Simulation summary

α-AlF3 (R-3c), interstitial Co by r2SCAN meta-GGA (remark: the guest may have taken a host atom's site) => d<sub>NN</sub>(Co–F) at q = +3 1.82 Å
gas-phase reaction Zr(CH3)2Cp2 → Zr(CH2)Cp2 + CH4 by rev-vdW-DF2//PBE0-D3(BJ) (remark: not checked against measurements) => ΔH<sub>rxn</sub> at 298 K 137.4 kJ/mol
Hf-doped rutile TiO<sub>2</sub> (1 Hf replacing Ti in 8 formula units), (110) thin film strained to match RuO<sub>2</sub> in plane, space group P1, a ≤ b in the ideal rutile setting by DFT-LDA (remark: not checked against measurements; for one orientation of the dopants) => a-axis length 4.481 Å, unit cell parameter b 4.481 Å, lattice parameter c 3.077 Å, V<sub>f</sub>.u. 30.89 Å3, maximum deviation from 90° of the angles between lattice vectors 0.9 deg
amorphous indium gallium zinc oxide with an atomic ratio of In:Ga:Zn = 3:1:2, In atom (bonded to 5 O at 2.03 to 2.28 Å), sample 6, generated by quenching, no defect introduced by LAK on r2SCAN geometries (remark: such values missed their lab check, which had only other elements; a learned potential made the glass) => ¹¹⁵In quadrupole coupling C_Q (eQV_zz/h) -318 MHz
perovskite-type SrTiO<sub>3</sub> with 1 Sr on the Ti sublattice and 1 vacancy on the O sublattice per 8 formula units, stress-free P1 cell, most stable ordering found, pseudocubic frame with a ≤ b ≤ c by DFT (PBEsol) (remark: not checked against measurements; the cell is polar, so this may be a frozen ferroelectric's response; omits the quantum motion that keeps real SrTiO3 non-polar; includes local shifts around the defects) => polarization P from ionic displacements and formal charges 30.4 μC/cm²
dissociative ionization of gaseous RhH(CO)<sub>3</sub> to RhH(CO)<sub>2</sub>⁺ + CO + 2e⁻ by electron impact by B2GP-PLYP-D3(BJ)//ωB97X-D3(BJ) (remark: not checked against measurements) => thermodynamic threshold (T = 0 K) 9.83 eV
amorphous In-Zn-O with In:Zn = 1:3, Zn atom (bonded to 4 O; 3.46 Å from the defect) (the higher in coupling of 2 such) at an O vacancy holding one H (charge +1; as H on metal; the missing O was bonded to 2 In and 1 Zn; nearest metals Zn at 1.8 Å, In at 2.1 Å, Zn at 2.7 Å, In at 2.7 Å and Zn at 2.9 Å) by HSE06 on r2SCAN geometries (remark: such values missed their lab check; a learned potential made the glass; includes a lasting rearrangement of the glass) => ⁶⁷Zn quadrupolar coupling constant C_Q 47.1 MHz
rhombohedral TiBaO<sub>3</sub> (R3m), Cu<sub>i</sub> defect by HSE06 hybrid DFT (remark: a lower state may be missing; less sure for a partly filled d or f shell; the host's gap is unsure; this method missed its lab check) => triple donor level (3+/2+) above E<sub>v</sub> 1.24 eV, triple donor level (3+/2+) below E<sub>c</sub> 3.05 eV, double donor level (2+/1+) above E<sub>v</sub> 2.68 eV, double donor level (2+/1+) below E<sub>c</sub> 1.61 eV
Mo(NH<sub>3</sub>)Cl<sub>2</sub>* decomposition to Mo(NH<sub>2</sub>)Cl<sub>2</sub>* + H* over Mo/N-terminated β-Mo<sub>2</sub>N(001) by r2SCAN+rVV10//rev-vdW-DF2 (remark: this method puts whole depositions too far uphill) => energy of reaction with all species adsorbed separately -0.38 eV
a-InGaZnO<sub>4</sub> (cooled at 3 K/ps) with interstitial O, at a site where it rests at charge 0 as a peroxide ion, with O bonded to Ga at 1.98 Å, In at 2.39 Å, In at 2.48 Å, and O bonded to Zn at 2.09 Å, Zn at 2.12 Å, Ga at 2.13 Å, Fermi level at the conduction band minimum, against ½O2 by HSE06 hybrid DFT (remark: a learned potential made the glass; not checked against measurements, and a related check on crystals missed; one site in one model) => formation energy of the defect in the 0 charge state 0.88 eV
first transition state in the aqueous cleavage of the Ga-As bond of Ga(OH)2(H2O)-AsH2 (a cluster model of GaAs) by acid hydrolysis with H3O⁺, 1 further explicit water, etchant at 1 mol/L, hydrolysis; at this point: H transfer by B3LYP-D4/C-PCM => gallium–arsenic separation along the bond to the leaving group 2.430 Å, modulus of the imaginary frequency ω<sub>i</sub> 1060 cm^-1
the gas-phase reaction Mo(MeCp)(CO)2(NO) + NH3 → Mo(NH2)(CO)2(NO) + MeCpH by r2SCAN-D4//PBE0-D3(BJ) (remark: not checked against measurements) => heat of reaction at 298 K (ΔH, negative if exothermic) 193.4 kJ/mol
dissociation of adsorbed CH<sub>3</sub>NC into CH<sub>2</sub>NC* and H* on Si-terminated Mo<sub>5</sub>Si<sub>3</sub>(110) by optB88-vdW//rev-vdW-DF2 (remark: the same calculation in rev-vdW-DF2 missed its lab check) => transition-state energy relative to the adsorbed reactant 0.87 eV
bixbyite In<sub>2</sub>O<sub>3</sub> (Ia-3), Se<sub>O</sub> defect, charge-state-specific ground-state geometry by DD-r2SCAN (remark: not checked against measurements) => defect relaxation volume for q = 0 17.6 Å3, minimum dE_f/dε over defect orientations for biaxial tensile strain in the (001) plane, charge state 0 -235 meV/%, biaxial strain coefficient of the defect formation energy ((001) plane, tensile positive), highest value over all orientations, charge state 0 -152 meV/%, dE_f/dε for uniaxial stress ∥ [110] (ε > 0 in tension, q = 0, min. over orientations) -140 meV/%, dE_f/dε for uniaxial stress ∥ [110] (ε > 0 in tension, q = 0, max. over orientations) -11 meV/%
cubic lead telluride PbTe (Fm-3m), cleavage fracture on (100) planes, both surfaces Pb–Te terminated, initial interplanar distance 3.27 Å at the cleavage plane by r2SCAN meta-GGA (remark: on a k-mesh that may miss the band edges) => calculated band-gap energy at an unrelaxed cleavage opening of 0.15 Å 1.38 eV, calculated band-gap energy at an unrelaxed cleavage opening of 0.3 Å 1.37 eV, calculated band-gap energy at an unrelaxed cleavage opening of 0.45 Å 1.35 eV, calculated band-gap energy at an unrelaxed cleavage opening of 0.6 Å 1.32 eV, calculated band-gap energy at an unrelaxed cleavage opening of 0.8 Å 1.28 eV, calculated band-gap energy at an unrelaxed cleavage opening of 1.05 Å 1.24 eV
the aqueous cleavage of the Zn-O bond of Zn(OH)(H2O)2-OZn(OH)(H2O)2 (a cluster model of an oxide of In, Ga, Zn or Sn, such as IGZO or ITO) by H2O2 (keeping its O-O bond), 3 further explicit waters, etchant at 1 mol/L, a path on which the metal first binds the new group by LC-ωPBE-D3(BJ)/SMD//B3LYP-D4 (remark: this method missed its lab check; the metal has fewer neighbors than in many solids, so may react far more easily than its film; the metal may hold too few waters; ωB97M-V's barriers on metals are below measured ones; forms with a further bridge, which can be much lower, were left out) => overall free-energy barrier ΔG‡ (25 °C, largest climb from the reactants or any earlier minimum) 32.8 kJ/mol, log10(k<sub>Eyring</sub>/s⁻¹) per bond at 25 °C with 1 mol/L etchant 7.1
OH-terminated α-Al<sub>2</sub>O<sub>3</sub>(0001) with 15.3 bridging OH nm⁻², band of the bend of OH bonded to two Al (mixed with the bend of CH bonded to two C and Hf; the 2nd highest in wavenumber of 4 such; 2 modes per cell) at the reacting site after the step O-H* + Hf(MeCp)2Me(OMe) → O-Hf(MeCp)2(OMe)* + CH4, slab model with a cell area of 1.4 nm² by DFT (PBEsol) (remark: not checked against measurements; the product may have lower forms; rough, from few k-points) => sum of the two in-plane components of the infrared intensity per cell 350 km/mol
aqueous conversion of [Bi(C2H5O7P2)(OH)(H2O)4]⁻ (distorted pentagonal bipyramidal, singlet, ligand bound by 2 phosphoryl O, protonated at alcohol O and phosphoryl O) to [Bi(C2H4O7P2)(H2O)2]⁻ (square pyramidal, singlet, ligand bound by 1 alcohol O and 2 phosphoryl O, protonated at phosphoryl O), balanced by liquid water; ligand, in any protonation state: 1-hydroxyethane-1,1-diphosphonate by LC-ωPBE-D3(BJ)/SMD//B3LYP-D4 with no outer waters (remark: not checked against measurements) => standard free energy change ΔG° at 25 °C -27.3 kJ/mol
gaseous IrO2I, name: iododioxoiridium by ωB97X-D3(BJ) => Hirshfeld partial charge on iridium 0.47 e, net charge on each O atom from Hirshfeld population analysis -0.22 e, Hirshfeld partial charge on iodine -0.03 e
biaxially strained H-covered Si(001)-(2×1), ε = +1.5%, reaction GeH4(g) + H* → GeH3* + H2(g) (exchange with a surface group; the molecule's Ge atom gives one of its own H atoms to the leaving group, and takes the surface's) at a surface Si atom, 2.44 nm² simulation cell by transition-state theory on ωB97M-V//r2SCAN+rVV10 (remark: not checked against measurements; a lower path may exist) => log10 of the gas-surface reaction rate in s⁻¹ per free site at a reactant gas pressure of 1 Torr and 400 °C -10.4, log10 of the gas-surface reaction rate in s⁻¹ per free site at a reactant gas pressure of 1 Torr and 600 °C -6.8, log10 of the gas-surface reaction rate in s⁻¹ per free site at a reactant gas pressure of 1 Torr and 800 °C -4.4, log10 of the gas-surface reaction rate in s⁻¹ per free site at a reactant gas pressure of 1 Torr and 1000 °C -2.8, log10[k(400 °C)/s⁻¹], starting from the adsorbed state -3.1, log10[k(600 °C)/s⁻¹], starting from the adsorbed state 0.8
amorphous indium gallium zinc oxide with an atomic ratio of In:Ga:Zn = 5:1:3, In atom (neighbours O at 2.09, 2.10, 2.15, 2.15 and 2.27 Å; nearest metal Zn at 3.09 Å; 5.23 Å from the defect) at an O vacancy (charge +1; the missing O was bonded to 3 In and 1 Zn; nearest metals Zn at 1.8 Å, In at 2.2 Å, In at 2.3 Å, In at 2.5 Å and In at 3.6 Å) by HSE06 on r2SCAN geometries (remark: not checked against measurements; a learned potential made the glass; it may ionize in a larger cell; this method's Ga and In couplings were 30 to 70% too small in two measured radicals; the isotropic part lacks core polarization; this form is never the stable one in HSE06) => a<sub>iso</sub>(¹¹⁵In) 75.6 MHz, principal ¹¹⁵In hyperfine coupling constant of least magnitude 74.3 MHz, A<sub>mid</sub>(¹¹⁵In) (hyperfine principal value of intermediate magnitude) 74.6 MHz, A<sub>max</sub>(¹¹⁵In) (hyperfine principal value of largest magnitude) 77.9 MHz
intrinsic (111) stacking fault in compositionally disordered zinc-blende GaAs<sub>0.75</sub>Sb<sub>0.25</sub>, unsegregated by r2SCAN meta-GGA => fault-normal expansion 0.034 Å
rutile SnO<sub>2</sub> (P4<sub>2</sub>/mnm), Si<sub>Sn</sub> defect by r2SCAN with HSE06 band edges + a polaron self-interaction correction => zero-phonon line (ZPL) for electron capture at q = +1 2.13 eV, d<sub>FC</sub> (electron capture, initial charge state +1) 1.00 eV, mean energy of the phonons coupled to electron capture by a center of charge +1 60 meV, lower bound on the Huang–Rhys factor S for electron capture in charge state +1 16.6, classical barrier for nonradiative electron capture in the +1 charge state 0.32 eV, emission bandwidth at 300 K for electron capture by a center of charge +1 0.64 eV
zinc-blende AlP (F-43m), Mg on Al's site by HSE06 hybrid DFT (remark: may be too deep; not checked against measurements) => acceptor level (0/1−) above E<sub>v</sub> 0.40 eV, acceptor level (0/1−) below E<sub>c</sub> 1.88 eV
gas-phase reaction Co(MeCp)(CO)2 + NH3 → Co(NH2)(CO)2 + MeCpH by PBE0-D3(BJ) (remark: not checked against measurements; the saddle lies below the separated products; the products need a change of spin; the barrier from the reactants' complex may be much higher) => H<sub>TS</sub> − ΣH(separated reactants) at 298 K, one step 172.6 kJ/mol, ΔS^‡ of the elementary step at 298 K and 1 bar, vs. separated reactants -148 J/(mol K)
gas-phase reaction CH3C(CH2)NH2 → CH2C(CH2)NH2 + H by a collision-limit estimate on ωB97M-V//PBE0-D3(BJ) with Lindemann falloff (remark: not checked against measurements) => lg(k<sub>upper</sub> / s⁻¹) at 300 °C, 100 Pa of N<sub>2</sub> -17.7
gas-phase reaction [Al(SiH3)3]2 → 2 Al(SiH3)3 by a collision-limit estimate on ωB97M(2)//PBE0-D3(BJ) (remark: not checked against measurements) => log10 of the upper limit to the high-pressure-limit rate constant (s⁻¹) at 200 °C 10.1, log10 of the upper limit to the high-pressure-limit rate constant (s⁻¹) at 300 °C 12.1
the gas-phase ion-pair formation e⁻ + AlH2(NEtMe) → AlH2⁻ + NEtMe⁺ (rearranged) + e⁻ by PBE0-D3(BJ)//ωB97X-D3(BJ) (remark: not checked against measurements) => thermodynamic threshold (T = 0 K) 8.09 eV
Si<sub>2</sub>H<sub>6</sub>(a) + Br(a) → SiH<sub>3</sub>SiH<sub>2</sub>(a) + HBr(a) on TaSi<sub>2</sub>(10-12) (Si-terminated) by harmonic transition-state theory on optB88-vdW//rev-vdW-DF2 (remark: the same calculation in rev-vdW-DF2 missed its lab check on barriers) => log10 k<sub>b</sub> (s⁻¹ per site, unit coverages) at 300 °C 11.5
methylated amorphous SiO2 (a model of SiOCH), with 2.8 Si-CH3 and 1.4 OH per nm², bis(ethylcyclopentadienyl)ruthenium adsorbed, 1.45 nm² cell by rev-vdW-DF2//r2SCAN+rVV10 (remark: not checked against measurements; one patch of a glass that a learned potential made; the slab may have a lower form) => molecular adsorption energy, E(surface + molecule) − E(surface) − E(molecule) -0.77 eV
zinc oxide ZnO, (N<sub>O</sub> + S<sub>O</sub>) complex, charge -1, atom: Zn with 1 N at 1.90 Å, 2 O at 2.00 to 2.01 Å and 1 S at 2.27 Å, 1.9 Å from the defect by HSE06 ΔSCF on r2SCAN geometries (remark: such values missed their lab check, which had only other elements) => ΔE<sub>B</sub>(Zn 2p) relative to the perfect crystal -0.95 eV
nitrogen vacancy near the Si<sub>3</sub>N<sub>4</sub>/Si(001) interface, 0.1 Å from interface 1 into the Si, bonded to 3 Si atoms by HSE06 hybrid DFT (remark: one site in one model) => total spin magnetization in charge state 0 1 μB, d<sub>min</sub>(Si–Si) across the vacancy, q = 0 2.81 Å, highest Hirshfeld atomic spin density, on Si, q = 0 0.43 μB